orthorhombic SrAu2Zn2 [Fmmm] / DFT (PBEsol) / N(E) within ~0.4 eV of E_F: 0.420 states/eV per atom
orthorhombic Hf6Nb2MoIn3 [Cmmm] / r2SCAN meta-GGA / N(E) within ~0.4 eV of E_F: 0.747 states/eV per atom / arithmetic mean of the Voigt and Reuss shear moduli: 57.73 GPa / Young's modulus E in the Hill approximation: 149.4 GPa / ν_H: 0.294 / polycrystalline longitudinal sound velocity: 4.163 km s⁻¹ / v_t (polycrystal): 2.249 km s⁻¹
tetragonal CrSnGe [I4mm] / optB88-vdW / N(E) within ~0.4 eV of E_F: 0.626 states/eV per atom / alloy formation enthalpy from the I4/mmm parent compounds CrSn2 and CrGe2: -2.559 meV per atom
orthorhombic W3Rh5 [Amm2] / r2SCAN+SOC / N(E) within ~0.4 eV of E_F: 0.727 states/eV per atom
orthorhombic TiSe2 [Pbcn], (001) plane strained biaxially by -0.8% / DFT (PBEsol) (remark: doubtful) / N(E) within ~0.4 eV of E_F: 0.404 states/eV per atom
rhombohedral Ni2PtAg3Bi6 [R-3], ε_biax = +1% in the (0001) plane, all other strains zero / r2SCAN+SOC / N(E) within ~0.4 eV of E_F: 0.393 states/eV per atom / strain energy: 2.484 meV per atom / mean in-plane stress σ_∥ (positive = tensile): 1.630 GPa
tetragonal ScTa2Fe3 [P4/mmm] / r2SCAN+rVV10 / N(E) within ~0.4 eV of E_F: 0.590 states/eV per atom / electron spin polarization in an energy window around E_F: 45.42 % / highest spin moment of any atom: 1.298 μ_B
Pd3Ag2Sn [P2/m] / r2SCAN+SOC / N(E) within ~0.4 eV of E_F: 0.289 states/eV per atom
cubic HfZn [Pm-3m] / r2SCAN meta-GGA / N(E) within ~0.4 eV of E_F: 0.386 states/eV per atom / highest Gamma-point phonon wavenumber of the calculated cell: 217.6 cm-1
orthorhombic V6Mo3MnCr2 [Cmmm] / SCAN+rVV10 / N(E) within ~0.4 eV of E_F: 0.752 states/eV per atom
hexagonal Re9CN2 [P-62m] / rVV10 / N(E) within ~0.4 eV of E_F: 0.441 states/eV per atom
rhombohedral GaAl6N3As4 [R3m] / HSE06 hybrid DFT / N(E) within ~0.4 eV of E_F: 0.052 states/eV per atom